| crystal | functional | remark | log10 of the high-pressure-limit unimolecular rate constant k∞ in s⁻¹ at 200 °C | log10 of the high-pressure-limit unimolecular rate constant k∞ in s⁻¹ at 300 °C | log10 of the high-pressure-limit unimolecular rate constant k∞ in s⁻¹ at 400 °C |
|---|---|---|---|---|---|
| gas-phase reaction BH2(nPr) → BH3 + propene | transition-state theory on CCSD(T)//ωB97M-V | not checked against measurements; the saddle lies below the separated products | 3.2 | 4.9 | 6.0 |
| gas-phase reaction Ta(OMe)5 → TaH(OMe)4 + HCHO | transition-state theory on PBE0-D3(BJ) | not checked against measurements; the saddle lies below the separated products | -9.8 | -5.7 | -2.9 |
| the gas-phase reaction Se(NEt2)2 → Se(NHEt)(NEt2) + C2H4 | transition-state theory on r2SCAN-D4//PBE0-D3(BJ) | not checked against measurements | -13.5 | -8.8 | -5.5 |
| gas-phase reaction As(OiPr)3 → As(OH)(OiPr)2 + propene | transition-state theory on PBE0-D3(BJ) | not checked against measurements | -12.5 | -7.9 | -4.7 |
| the gas-phase reaction BCl2(O2CH) → BHCl2 + CO2 | transition-state theory on ωB97M-V//PBE0-D3(BJ) | not checked against measurements | -6.3 | -3.0 | -0.7 |
| gas-phase reaction SEt2 → SHEt + C2H4 | transition-state theory on r2SCAN-D4//PBE0-D3(BJ) | not checked against measurements | -14.0 | -9.1 | -5.6 |
| gas-phase reaction Ti(tBu)(NMe2)3 → TiH(NMe2)3 + Me2C=CH2 | transition-state theory on ωB97M(2)//PBE0-D3(BJ) | not checked against measurements | -4.1 | -1.1 | 1.0 |
| gas-phase reaction HfCp(NMe2)3 → HfCpH(NMe2)2 + MeN=CH2 | transition-state theory on ωB97M(2)//PBE0-D3(BJ) | not checked against measurements | -8.7 | -5.0 | -2.3 |
| gas-phase reaction GaMe2(NEt2) → GaHMe2 + EtN=CHMe | transition-state theory on r2SCAN-D4//PBE0-D3(BJ) | not checked against measurements | -1.7 | 0.9 | 2.8 |
| gas-phase reaction SiH3(NsBu2) → SiH2 + HNsBu2 | transition-state theory on PBE0-D3(BJ) | not checked against measurements; the saddle lies below the separated products | -15.8 | -10.8 | -7.2 |
| the gas-phase reaction Si(iPr)(OMe)3 → SiH(OMe)3 + propene | transition-state theory on PBE0-D3(BJ) | not checked against measurements | -24.9 | -18.3 | -13.7 |
| gas-phase reaction Y(NHMe)3 → YH(NHMe)2 + HN=CH2 | transition-state theory on r2SCAN-D4//PBE0-D3(BJ) | not checked against measurements; the saddle lies below the separated products | -5.2 | -1.1 | 1.7 |
| gas-phase reaction Sr(NEt2)2 → SrH(NEt2) + EtN=CHMe | transition-state theory on r2SCAN-D4//PBE0-D3(BJ) | not checked against measurements; the saddle lies below the separated products | 2.1 | 4.8 | 6.1 |
| gas-phase reaction Ti(tBu)4 → TiH(tBu)3 + Me2C=CH2 | transition-state theory on PBE0-D3(BJ) | not checked against measurements | -5.0 | -1.8 | 0.5 |
| gas-phase reaction GaH2(CF3) → GaH + CHF3 | transition-state theory on ωB97M-V//PBE0-D3(BJ) | not checked against measurements | -14.8 | -9.9 | -6.3 |
| gas-phase reaction TiH(OEt)3 → Ti(OEt)2 + EtOH | transition-state theory on r2SCAN-D4//PBE0-D3(BJ) | not checked against measurements; the saddle lies below the separated products; the program warned about an electronic state; the products need a change of spin | -13.9 | -9.0 | -5.7 |
| the gas-phase reaction Ti(C5Me5)(OiPr)3 → Ti(C5Me5)(OH)(OiPr)2 + propene | transition-state theory on ωB97M(2)//PBE0-D3(BJ) | not checked against measurements | -14.5 | -9.6 | -6.1 |
| the gas-phase reaction Ge(OEt)2 → GeH(OEt) + MeCHO | transition-state theory on r2SCAN-D4//ωB97M-V | not checked against measurements; the saddle lies below the separated products | -1.5 | 1.1 | 3.0 |
| gas-phase reaction B(tBu)3 → BH(tBu)2 + Me2C=CH2 | transition-state theory on PBE0-D3(BJ) | not checked against measurements | -0.1 | 2.2 | 3.8 |
| gas-phase reaction BH2Br → BH + HBr | transition-state theory on ωB97M-V//PBE0-D3(BJ) | not checked against measurements; the saddle lies below the separated products | -31.7 | -23.5 | -17.8 |
| gas-phase reaction SbH2(NHMe) → SbH + MeNH2 | transition-state theory on PBE0-D3(BJ) | not checked against measurements; the products need a change of spin | -5.9 | -2.5 | -0.2 |
| gas-phase reaction MoHBr3 → MoBr2 + HBr | transition-state theory on CCSD(T)//ωB97M-V | not checked against measurements; the program warned about an electronic state; the products need a change of spin | -15.5 | -10.2 | -6.6 |
| the gas-phase reaction SiH3(iPr) → SiH4 + propene | transition-state theory on ωB97M-V//PBE0-D3(BJ) | not checked against measurements | -23.7 | -17.3 | -12.8 |
| gas-phase reaction MoH(NMe2)3 → Mo(NMe2)2 + HNMe2 | transition-state theory on r2SCAN-D4//PBE0-D3(BJ) | not checked against measurements; the saddle lies below the separated products; a ground state's spin is unsure; the products need a change of spin | -5.8 | -2.5 | -0.2 |